Crystal & Space group & Method & Result \\
\hline
Sr2Ir3CuSn4 & P-4m2 & r2SCAN & average volume per atom 22 Å³/atom \\
LaNi$_{3}$Au$_{2}$ & P6/mmm & r2SCAN & D(E$_{F}$) 0.72 per eV per atom \\